{"compound": "NaC2O2", "space_group": "C2/m", "method": "DD-PBE0", "computed minimum direct band gap [eV]": 5.933}
{"compound": "La4Au3Zn", "space_group": "P4/mmm", "system": "under 8 GPa", "method": "r²SCAN", "lattice constant a [Å]": 3.668, "c lattice constant [Å]": 14.36, "density [g/cm³]": 10.41, "average nearest-neighbor distance [Å]": 3.143, "average distance from the Au site to its 14 nearest neighbors [Å]": 3.375}
{"compound": "Na2AlH5", "space_group": "P4/mmm", "method": "PBEsol+D3(BJ)", "formation energy [eV atom⁻¹]": -0.2}
{"compound": "ZrMoN", "space_group": "P4/nmm", "system": "ε_[110] = +1%, uniaxial", "method": "PET-OMat-S (machine-learned potential)", "V/N [Å3/atom]": 14}
{"compound": "Ba2CdF6", "space_group": "P-3m1", "method": "SevenNet-0+D3(BJ) (machine-learned potential)", "V/N [Å3/atom]": 16}
{"compound": "Au2SiS3", "space_group": "Cmc21", "method": "PBEsol", "ε(0)": 8}
{"compound": "SnSi2", "space_group": "P2/m", "method": "PBEsol", "remark": "without LO-TO splitting", "top zone-centre optical mode [cm⁻¹]": 451}
{"compound": "Ti4S3O3", "space_group": "C2", "method": "PBEsol", "net magnetic moment μ [Bohr magnetons per atom]": 0.1}
{"compound": "Be2HgZnTe4", "space_group": "Pmm2", "method": "PET-OMAD-S (machine-learned potential)", "bulk modulus K [GPa]": 51}
{"compound": "B2 TiAl", "space_group": "Pm-3m", "method": "r²SCAN", "DOS near EF (about ±0.2 eV) [states/eV per atom]": 0.957, "Fermi velocity averaged over the Fermi surface [10⁵ m/s]": 3.144}
{"compound": "Au2HgSnTeSe3", "space_group": "Cm", "method": "r2SCAN+SOC", "DOS near EF (about ±0.2 eV) [states/eV per atom]": 0.067}
{"compound": "MgSnO2", "space_group": "I4mm", "system": "(100) biaxial strain, ε = +0.5%", "method": "r2SCAN+D3(BJ)", "elastic strain energy [meV atom⁻¹]": 0.149, "avg. in-plane stress (+ = tension) [GPa]": 0.282}
{"compound": "Pt4ZnGe2", "space_group": "P4/mmm", "method": "optB88-vdW", "DOS near EF (about ±0.2 eV) [states/eV per atom]": 0.302}
{"compound": "SrTe", "space_group": "P63/mmc", "system": "under 4.5 GPa", "method": "LDA", "remark": "without LO-TO splitting", "top zone-centre optical mode [cm⁻¹]": 185}
{"compound": "BaLuB2O6", "space_group": "R-3", "method": "PBEsol", "density [g/cm³]": 5.221, "average nearest-neighbor distance [Å]": 1.587, "lattice constant a [Å]": 5.203, "c lattice constant [Å]": 17.50, "average distance from the Lu site to its 6 nearest neighbors [Å]": 2.183}
{"compound": "In2Ga3As2Sb3", "space_group": "R3m", "system": "(10-10) biaxial strain, ε = +0.5%", "method": "PBEsol", "lowest zone-center optical phonon frequency (negative if imaginary) [cm⁻¹]": 28.22}
{"compound": "Mn2CuSi", "space_group": "P4/mmm", "method": "PET-OMat-S (machine-learned potential)", "Hill-averaged shear modulus GH [GPa]": 77.05, "aggregate Young's modulus Y (VRH) [GPa]": 196.3, "Poisson's ratio (Hill)": 0.274, "polycrystalline longitudinal sound velocity [km/s]": 5.956, "vt (polycrystal) [km/s]": 3.325, "ΘD (elastic) [K]": 481.4}
{"compound": "Rb2ZrCl2I4", "space_group": "C2/m", "method": "HSE06", "computed band gap [eV]": 2.9}
{"compound": "In2Ga3P3As2", "space_group": "R3m", "method": "PET-OMAD-S (machine-learned potential)", "formation energy [eV atom⁻¹]": -0.3}
{"compound": "Li2NaNbSe4", "space_group": "I-42m", "method": "PBEsol+DMFT", "largest lasting magnetic moment of any d shell in the paramagnetic regime [μB]": 0.000, "max. d-shell μ_inst [μB]": 1.663}
{"compound": "Sr6Ag3AlSn2", "space_group": "C2", "system": "ε_[001] = +2%, uniaxial", "method": "HSE06", "DOS near EF (about ±0.4 eV) [states/eV per atom]": 0.530, "elastic strain energy [meV atom⁻¹]": 1.946, "uniaxial stress σ (positive in tension) [GPa]": 0.898}
{"compound": "CsRbHfBr4I2", "space_group": "Cm", "method": "HSE06", "computed band gap [eV]": 3.7}
{"compound": "Si2SeS3", "space_group": "P21", "method": "r2SCAN+D4", "V/N [Å3/atom]": 24}
{"compound": "Hf2Nb3V3S12", "space_group": "P1", "method": "r²SCAN", "remark": "doubtful", "hole effective mass (harmonic mean over directions) [m_0]": 6.826}
{"compound": "cristobalite-type BAsO4", "space_group": "I-4", "method": "r²SCAN", "lattice constant a [Å]": 4.495, "c lattice constant [Å]": 6.824, "density [g/cm³]": 3.606, "average nearest-neighbor distance [Å]": 1.508, "shortest bond length from O to its first coordination sphere [Å]": 1.471, "maximum first-shell O–neighbour separation r_max [Å]": 1.471, "observed": "a = 4.458, c = 6.796 Å, density 3.64 g/cm³"}
{"compound": "Sb4Te4SeS", "space_group": "P2/m", "method": "HSE06+D3(BJ)", "V/N [Å3/atom]": 28}
{"compound": "Mo2TaNbC4", "space_group": "Pmm2", "method": "PBEsol", "DOS near EF (about ±0.2 eV) [states/eV per atom]": 0.442, "Hill-averaged shear modulus GH [GPa]": 166.8, "aggregate Young's modulus Y (VRH) [GPa]": 430.7, "Poisson's ratio (Hill)": 0.291, "polycrystalline longitudinal sound velocity [km/s]": 7.490, "vt (polycrystal) [km/s]": 4.065}
{"compound": "TiFeIrZn", "space_group": "F-43m", "method": "RPA@PBEsol", "remark": "doubtful: it includes the strain energy of another functional's geometry", "formation energy [eV atom⁻¹]": -0.4}
{"compound": "Sn2HgO2Cl2", "space_group": "C2/m", "method": "r²SCAN", "computed band gap [eV]": 2.1}
{"compound": "CsSnGaF6", "space_group": "P1", "system": "-1.2% uniaxial strain along [001]", "method": "HSE06", "elastic strain energy [meV atom⁻¹]": 0.132, "uniaxial stress σ (positive in tension) [GPa]": -0.179}
{"compound": "Hf4RhIn", "space_group": "P4/mmm", "method": "TPSS", "DOS near EF (about ±0.2 eV) [states/eV per atom]": 0.680}
{"compound": "HfAu4", "space_group": "I4/m", "method": "HSE06", "lowest zone-center optical phonon frequency (negative if imaginary) [cm⁻¹]": 75.85}